First-principles data

LAK on r2SCAN geometries gives an In atom (bonded to 5 O; to 6 O without the defect; 2.50 Å from the defect) at an O vacancy with two H 2.2 and 4.7 Å away (charge +2; as one H on metal and a hydroxyl; the missing O was bonded to 2 In, 1 Ga and 1 Zn; the metals nearest to the vacant site are Zn at 2.0 Å, Ga at 2.1 Å, In at 2.5 Å, In at 2.9 Å and Ga at 3.2 Å) in amorphous In-Ga-Zn oxide (In:Ga:Zn = 1:2:1) (remark: such values missed their lab check, which had only other elements; a learned potential made the glass) a quadrupole coupling C_Q of ¹¹⁵In of -420 MHz. DD-r2SCAN predicts that Sr on Hf's site next to interstitial Cu in monoclinic HfO2 in P21/c (in its lowest form at each charge) (remark: not checked against measurements) has a transition level above valence band (+1/0) of 1.45 eV, a pressure coefficient of the transition level's height above the valence band (+1/0) of 2 meV/GPa and a pressure coefficient of the transition level's depth below the conduction band (+1/0) of 5 meV/GPa. r2SCAN-D4/SMD//B3LYP-D4 predicts that the aqueous cleavage of the Si-O bond of Si(OSi(OH)3)2(OH)-OSi(OH)3 (a cluster model of SiO2) by water (helped by H3PO4) (3 extra explicit H2O, [etchant] = 1 M, associative pathway) (remark: this method missed its lab check; in ωB97M-V/SMD it lies below a neighboring minimum, so is no barrier from that side) has a Gibbs energy of the second transition state relative to the separated reactants (H transfer, 25 °C) of 52.5 kJ/mol. r2SCAN gives an O atom (bonded to 1 Ga and 3 Zn; 2.61 Å from the defect) at interstitial H (charge +1; as a hydroxyl; nearest metals Ga at 2.4 Å, Zn at 2.5 Å, Zn at 2.5 Å, Zn at 2.7 Å and Zn at 2.7 Å) in amorphous Ga-Zn-O with Ga:Zn = 1:2 (remark: not checked against measurements; a learned potential made the glass; includes a lasting rearrangement of the glass; without the cell's charged background, about 0.2 eV higher per unit of positive charge; with the core hole its sign may differ) an initial-state O 1s binding-energy shift (relative to its element's mean in the defect-free film) of 0.35 eV and an initial-state O 1s binding-energy shift (relative to the same atom without the defect) of 0.13 eV. HSE06 on r2SCAN geometries gives a Zn atom (bonded to 4 O; 2.24 Å from the defect) at an O vacancy (charge +2; the missing O was bonded to 1 Ga and 3 Zn; nearest metals Zn at 2.2 Å, Ga at 2.2 Å, Zn at 2.2 Å, Zn at 2.6 Å and Ga at 3.2 Å) in amorphous indium gallium zinc oxide with an atomic ratio of In:Ga:Zn = 2:1:3 (remark: such values missed their lab check; a learned potential made the glass; includes a lasting rearrangement of the glass) a quadrupole coupling C_Q of ⁶⁷Zn of 48.0 MHz. r2SCAN predicts that O on As's site next to interstitial H in zinc-blende GaAs in F-43m (charge +2, Cs symmetry, local vibrational mode: the 5th highest of 5) has an isotope shift of the harmonic wavenumber (¹⁸O in place of ¹⁶O at the defect's O) of -8.8 cm-1. transition-state theory on rev-vdW-DF2 gives an isolated W adatom on graphene under 1.5% biaxial tensile strain (remark: the same calculation in r2SCAN+rVV10 missed its lab check on barriers; relaxed in another spin state, of nearly the same energy; assumes that the spin changes freely along the path; functionals disagree on its spin; the prefactor is assumed, and may be tenfold off) a rate per path of hopping in the easiest direction (25 °C) of 1.5e+10 s⁻¹, a rate per path of hopping in the easiest direction (100 °C) of 6.5e+10 s⁻¹ and a rate per path of hopping in the easiest direction (250 °C) of 3.6e+11 s⁻¹. LAK on r2SCAN geometries gives an O atom (bonded to 4 In; 3.58 Å from the defect) at interstitial H (charge +1; as a hydroxyl; nearest metals Zn at 2.5 Å, Zn at 2.5 Å, In at 2.7 Å, In at 2.7 Å and In at 2.8 Å) in amorphous In-Zn-O with In:Zn = 5:1 (remark: such values missed their lab check; a learned potential made the glass; the sign means little, as η is near 1) a quadrupole coupling C_Q of ¹⁷O of 1.02 MHz.